Calculated properties

When MgSr<sub>2</sub>BaTe<sub>4</sub> [Imma] is calculated with DFT-r2SCAN, the mean atomic volume is 36.7 Å^3/atom.